First-principles data

ReHgCl$_6$ [P-31c] | r2SCAN+rVV10 | cell volume per atom 26 Å³/atom
V$_3$BaNS$_4$ [P2$_1$] | hybrid DFT (HSE06) | cell volume per atom 21 Å³/atom